Computed values

## one Pt atom on suspended single-layer 1H-WSe2 with one O substituting for Se on the upper side
HSE06+rVV10 on r2SCAN+rVV10 geometries results
remark: not checked against measurements
activation energy for passing through the sheet from above, starting from the landing site: 2.16 eV
through-layer migration barrier for an atom landing on the lower face, relative to its landing site: 2.39 eV

## single Al adatom on a free-standing pristine hexagonal SiO2 bilayer
RPBE on r2SCAN+rVV10 geometries results
remark: not checked against measurements
through-plane migration barrier across the sheet from the landing site: 1.55 eV

## one Sn atom on free-standing graphene with a 555-777 divacancy
rev-vdW-DF2 on r2SCAN+rVV10 geometries results
remark: not checked against measurements
through-plane migration barrier across the sheet from the landing site: 7.43 eV

## Y adatom on free-standing single-layer 1T-PtSe2 with a V_Pt monovacancy
RPBE on r2SCAN+rVV10 geometries results
remark: not checked against measurements; may not be converged; the atom pulls one of the sheet's from its place; a trap on the path costs more to leave; leaving the opening costs more
activation energy for passing through the sheet from above, starting from the landing site: 3.78 eV
through-layer migration barrier for an atom landing on the lower face, relative to its landing site: 1.17 eV

## one In adatom on a free-standing one-layer h-BN sheet with a single B vacancy whose 3 rim atoms are O in place of the host atoms
rev-vdW-DF2 on r2SCAN+rVV10 geometries results
remark: not checked against measurements
through-plane migration barrier across the sheet from the landing site: 4.88 eV

## one Al atom on free-standing monolayer h-BN with a single B vacancy
rev-vdW-DF2 on r2SCAN+rVV10 geometries results
remark: not checked against measurements; leaving the opening costs more
through-plane migration barrier across the sheet from the landing site: 0.43 eV

## lone rhodium adatom on suspended monolayer graphene with a single C vacancy whose 3 bordering atoms are all nitrogen substitutionals
r2SCAN+rVV10 results
remark: not checked against measurements; assumes that the spin changes freely; leaving the opening costs more
through-plane migration barrier across the sheet from the landing site: 2.53 eV

## one Mg atom on free-standing graphene with a six-atom hole (one ring) whose 6 rim atoms are replaced by O
rev-vdW-DF2 on r2SCAN+rVV10 geometries results
remark: not checked against measurements
through-plane migration barrier across the sheet from the landing site: 0.30 eV

## Mo adatom on monolayer 1H-MoS2 (free-standing, one S vacancy in the upper face) under 4% biaxial tension
RPBE on r2SCAN+rVV10 geometries results
remark: not checked against measurements; the top is a crossing of two electronic states; a lower path may be missing; a trap on the path costs more to leave; leaving the opening costs more
activation energy for passing through the sheet from above, starting from the landing site: 2.12 eV
through-layer migration barrier for an atom landing on the lower face, relative to its landing site: 2.37 eV

## one manganese atom on a free-standing graphene sheet with a single carbon vacancy
RPBE on r2SCAN+rVV10 geometries results
remark: not checked against measurements; leaving the opening costs more
through-plane migration barrier across the sheet from the landing site: 2.86 eV

## one Pd atom on free-standing pristine monolayer 1H-WSe2, at 2% biaxial tension
HSE06+rVV10 on r2SCAN+rVV10 geometries results
remark: not checked against measurements
through-plane migration barrier across the sheet from the landing site: 3.11 eV

## isolated Pd atom on a suspended pristine 1T-HfSe2 monolayer
rev-vdW-DF2 on r2SCAN+rVV10 geometries results
remark: not checked against measurements; may not be converged
through-plane migration barrier across the sheet from the landing site: 1.73 eV

## single Cs adatom on a free-standing pristine hexagonal SiO2 bilayer
HSE06+rVV10 on r2SCAN+rVV10 geometries results
remark: not checked against measurements
through-plane migration barrier across the sheet from the landing site: 2.83 eV

## single Mn atom on free-standing ML 1H-MoSe2 with one empty Se column
HSE06+rVV10 on r2SCAN+rVV10 geometries results
remark: not checked against measurements; the top is a crossing of two electronic states; assumes that the spin changes freely
through-plane migration barrier across the sheet from the landing site: 2.38 eV

## one Mo atom on free-standing monolayer 1H-WSe2 with two Se vacancies, one in each face and as close as they can be
HSE06+rVV10 on r2SCAN+rVV10 geometries results
remark: not checked against measurements; assumes that the spin changes freely; leaving the opening costs more
through-plane migration barrier across the sheet from the landing site: 1.72 eV

## lone Au adatom on a suspended 1H-MoS2 sheet, one layer thick, with a 21.8° tilt boundary of pentagons and heptagons with S-S bonds
RPBE on r2SCAN+rVV10 geometries results
remark: not checked against measurements; a trap on the path costs more to leave
through-plane migration barrier across the sheet from the landing site: 0.94 eV

## single Cu atom on freestanding 1T-HfS2 monolayer with two S vacancies at nearest sites on opposite faces
RPBE on r2SCAN+rVV10 geometries results
remark: not checked against measurements
through-plane migration barrier across the sheet from the landing site: 1.00 eV

## one Au atom on free-standing graphene with a six-atom hole (one ring) whose 6 rim atoms are replaced by O
r2SCAN+rVV10 results
remark: not checked against measurements; the saddle is unconfirmed
through-plane migration barrier across the sheet from the landing site: 0.53 eV

## lone iridium adatom on suspended monolayer graphene with a single C vacancy whose 3 bordering atoms are all nitrogen substitutionals
rev-vdW-DF2 on r2SCAN+rVV10 geometries results
remark: not checked against measurements; assumes that the spin changes freely; leaving the opening costs more
through-plane migration barrier across the sheet from the landing site: 2.00 eV

## single Pt atom on freestanding 1T-HfS2 monolayer with two S vacancies at nearest sites on opposite faces
r2SCAN+rVV10 results
remark: not checked against measurements; leaving the opening costs more
through-plane migration barrier across the sheet from the landing site: 1.44 eV

## one iridium atom on free-standing monolayer 1H-WSe2 with a vacancy of one tungsten and three of its selenium neighbours (cut from the upper face)
rev-vdW-DF2 on r2SCAN+rVV10 geometries results
remark: not checked against measurements; leaving the opening costs more
activation energy for passing through the sheet from above, starting from the landing site: 0.00 eV
through-layer migration barrier for an atom landing on the lower face, relative to its landing site: 0.08 eV

## one Al atom on free-standing monolayer 1H-MoS2 with two S vacancies, one in each face and as close as they can be, at 4% biaxial tension
HSE06+rVV10 on r2SCAN+rVV10 geometries results
remark: not checked against measurements
through-plane migration barrier across the sheet from the landing site: 1.04 eV

## one Bi atom on free-standing monolayer 1H-NbS2 with one S vacancy in the upper face
r2SCAN+rVV10 on rev-vdW-DF2 geometries results
remark: not checked against measurements; from below, a trap on the path costs more to leave; noisy, as this method makes the sheet falsely magnetic
activation energy for passing through the sheet from above, starting from the landing site: 4.99 eV
through-layer migration barrier for an atom landing on the lower face, relative to its landing site: 4.20 eV

## single Ir adatom on a free-standing pristine hexagonal SiO2 bilayer
HSE06+rVV10 on r2SCAN+rVV10 geometries results
remark: not checked against measurements; the top is a crossing of two electronic states; a trap on the path costs more to leave; assumes that the spin changes freely
through-plane migration barrier across the sheet from the landing site: 0.48 eV

## single Co atom on freestanding 1T-ZrS2 monolayer with one S vacancy in the top S layer
RPBE on r2SCAN+rVV10 geometries results
remark: not checked against measurements; assumes that the spin changes freely
activation energy for passing through the sheet from above, starting from the landing site: 1.22 eV
through-layer migration barrier for an atom landing on the lower face, relative to its landing site: 2.44 eV

## one Sn atom on free-standing pristine monolayer 1T-PtS2
rev-vdW-DF2 on r2SCAN+rVV10 geometries results
remark: not checked against measurements; a trap on the path costs more to leave
through-plane migration barrier across the sheet from the landing site: 2.58 eV

## single Zr atom on free-standing ML 1H-WS2 with one empty S column
rev-vdW-DF2 on r2SCAN+rVV10 geometries results
remark: not checked against measurements
through-plane migration barrier across the sheet from the landing site: 4.94 eV

## single Ru atom on free-standing ML h-BN with an B-rich 5-7 tilt grain boundary (B-B bonds, misorientation 21.8°)
RPBE on r2SCAN+rVV10 geometries results
remark: not checked against measurements; assumes that the spin changes freely
activation energy for passing through the sheet from above, starting from the landing site: 2.44 eV
through-layer migration barrier for an atom landing on the lower face, relative to its landing site: 1.71 eV

## one copper atom on free-standing graphene with a six-atom hole (one ring) whose 6 rim atoms each carry one hydrogen atom
HSE06+rVV10 on r2SCAN+rVV10 geometries results
remark: not checked against measurements; the top is a crossing of two electronic states
through-plane migration barrier across the sheet from the landing site: 1.15 eV

## one Na atom on free-standing monolayer 1H-WSe2 with two neighbouring empty Se columns
HSE06+rVV10 on r2SCAN+rVV10 geometries results
remark: not checked against measurements; leaving the opening costs more
through-plane migration barrier across the sheet from the landing site: 1.11 eV

## one molybdenum atom on free-standing graphene with a six-atom hole (one ring) whose 6 rim atoms each carry one hydrogen atom
RPBE on r2SCAN+rVV10 geometries results
remark: not checked against measurements; assumes that the spin changes freely
through-plane migration barrier across the sheet from the landing site: 2.24 eV

## single Ru atom on freestanding 1T-HfSe2 monolayer with one Se vacancy in the top Se layer
RPBE on r2SCAN+rVV10 geometries results
remark: not checked against measurements; may not be converged; a trap on the path costs more to leave; assumes that the spin changes freely
activation energy for passing through the sheet from above, starting from the landing site: 0.85 eV
through-layer migration barrier for an atom landing on the lower face, relative to its landing site: 1.31 eV